DFT results

Compound	Case	Method	Remark	Result
4H-SiC(0001), with one OH on each top Si atom	band of the O-H stretch of weakly hydrogen-bonded OH bonded to Si (6 modes per cell) at the reacting site after the step O-H* + MoO2Cl2 → O-MoO2Cl* + HCl, 1.0 nm² cell	r2SCAN+rVV10	an idealized termination; the product may have lower forms	d_avg of the bonds involved in the stretching mode 0.968 Å; interatomic force constant along the bond axis, from the Cartesian Hessian 46.8 eV/Å²; H-bond contact distance between H and O 2.30 Å
amorphous SiO2 with 4.1 OH per nm²	band of the Si-O stretch of OH bonded to Si (the 3rd highest in wavenumber of 3 such; one mode per cell) at the reacting site before the step O-H* + O-SiMe2(NMe2)* → (O)2SiMe2* + HNMe2 (earlier: SiMe2(NMe2)2 binds at O-H and loses NMe2 as HNMe2), 1.5 nm² cell	rev-vdW-DF2	one small patch, and a learned potential made the glass	d_avg of the bonds involved in the stretching mode 1.643 Å
clean Mo(110)	band of the antisymmetric C-H stretch of CH2 bonded to C and three Mo (one mode per cell) at the reacting site after the step ZnEt2 → ZnEt* + Et*, 1.1 nm² surface cell	rev-vdW-DF2	the product may have lower forms	d_avg of the bonds involved in the stretching mode 1.136 Å
Ge(100)-(2×1), with one OH and one H on each dimer, and every OH on the same side of the row	band of the Ge-O stretch of OH bonded to Ge (3 modes per cell) at the reacting site before the step O-H* + MoO2Cl2 → O-MoO2Cl* + HCl, 1.3 nm² cell	GGA-PBEsol	-	d_avg of the bonds involved in the stretching mode 1.822 Å
β-Si3N4(0001) (OH: 6.0 nm⁻², NH: 6.0 nm⁻²)	band of the N-H stretch of weakly hydrogen-bonded NH bonded to two Si (one mode per cell) at the reacting site after the step O-H* + SiMe3(NMe2) → O-SiMe3* + HNMe2, 1.5 nm² surface cell	GGA-PBEsol	the product may have lower forms	d_avg of the bonds involved in the stretching mode 1.024 Å
bare (110) facet of InAs	band of the symmetric C-H stretch of CH3 bonded to N (one mode per cell) at the reacting site after the step SiMe3(NMe2) → SiMe3* + NMe2*, 1.6 nm² surface cell	rev-vdW-DF2	the product may have lower forms	d_avg of the bonds involved in the stretching mode 1.115 Å
clean Ru(0001)	band of the antisymmetric C-H stretch of CH3 bonded to Pt (6 modes per cell) at the reacting site after the step Pt(MeCp)Me3 → C9H15Pt* + H* (Pt(MeCp)Me3 dissociates at a C-H bond of the ring's methyl), 1.0 nm² surface cell	r2SCAN+rVV10	the product may have lower forms	d_avg of the bonds involved in the stretching mode 1.092 Å; interatomic force constant along the bond axis, from the Cartesian Hessian 30.5 eV/Å²
HfO2(-111) (monoclinic, hydroxylated, terminal OH 2.3/nm², bridging OH 2.3/nm²)	band of the antisymmetric C-H stretch of CH2 bonded to C and Ga (mixed with the antisymmetric C-H stretch of CH3 bonded to C; one mode per cell) at the reacting site after the step O-H* + GaEt3 → O-GaEt2* + C2H6, 1.3 nm² surface cell	r2SCAN+rVV10	the product may have lower forms	d_avg of the bonds involved in the stretching mode 1.096 Å; interatomic force constant along the bond axis, from the Cartesian Hessian 29.2 eV/Å²
TiN(111) with a full layer of NH in place of the next N layer	band of the Mo-Cl stretch of Cl bonded to Mo (mixed with the antisymmetric Ti-N stretch of N bonded to Mo and three Ti; one mode per cell) at the reacting site after the step N-H* + MoO2Cl2 → N-MoO2Cl* + HCl, 0.9 nm² surface cell	rev-vdW-DF2	an idealized termination; the product may have lower forms	d_avg of the bonds involved in the stretching mode 2.318 Å
clean Si0.25Ge0.75(001)-2×1	band of the Si-C stretch of CH3 bonded to Si (mixed with the wag of SiH2 bonded to C and Si; one mode per cell) at the reacting site after the step SiH3CH3(g) → SiH2CH3* + H* (at the two atoms of one dimer (bare Si and bare Si)), 2.5 nm² cell	GGA-PBEsol	the product may have lower forms	d_avg of the bonds involved in the stretching mode 1.876 Å
amorphous InGaZnO4 with 6.9 OH/nm²	band of the O-H stretch of OH bonded to Ga (one mode per cell) at the reacting site before the step O-H* + TiCl4 → O-TiCl3* + HCl, 1.2 nm² surface cell	GGA-PBEsol	one small patch, and a learned potential made the glass	d_avg of the bonds involved in the stretching mode 0.971 Å
hydroxylated α-Al2O3(0001), with 15.3 bridging OH per nm²	band of the Al-O stretch of OH bonded to two Al (one mode per cell) at the reacting site after the step O-H* + SiCl4 → O-SiCl3* + HCl, 1.4 nm² cell	GGA-PBEsol	the product may have lower forms	d_avg of the bonds involved in the stretching mode 1.814 Å
clean Si(001)-(2×1) surface	band of the Sn-H stretch of SnH bonded to three Si (one mode per cell) at the reacting site after the step AsH3(g) → AsH2* + H* (at the two atoms of one dimer (bare Si and bare Sn)), 2.4 nm² surface cell	r2SCAN+rVV10	the product may have lower forms	d_avg of the bonds involved in the stretching mode 1.715 Å; interatomic force constant along the bond axis, from the Cartesian Hessian 12.4 eV/Å²
hydroxyl-bearing (111) face of In2O3 (bixbyite structure) with 3.4 OH per nm² in bridging sites	band of the symmetric In-O stretch of OH bonded to three In (mixed with the In-O stretch of OH bonded to Hf and In; one mode per cell) at the reacting site after the step O-H* + HfCl4 → O-HfCl3* + HCl, 1.8 nm² surface cell	rev-vdW-DF2	the product may have lower forms	d_avg of the bonds involved in the stretching mode 2.289 Å
AlN(10-10) with 1 ML OH atop surface Al and 1 ML H atop surface N (one per site)	band of the N-H stretch of weakly hydrogen-bonded NH bonded to three Al (one mode per cell) at the reacting site before the step O-H* + HfCl4 → O-HfCl3* + HCl, 0.9 nm² surface cell	HSE06-D3(BJ)	-	d_avg of the bonds involved in the stretching mode 1.025 Å
clean Rh(111)	band of the symmetric C-H stretch of CH3 bonded to O (one mode per cell) at the reacting site before the step OMe* + H* → MeOH (earlier: MeOH dissociates at a bond to H), 1.0 nm² surface cell	r2SCAN+rVV10	-	d_avg of the bonds involved in the stretching mode 1.093 Å; interatomic force constant along the bond axis, from the Cartesian Hessian 29.8 eV/Å²